Calculated properties

When Na2GeO3 (sodium germanate) (Cmc21, orthorhombic) is calculated with LDA, the me* is 0.41 mₑ.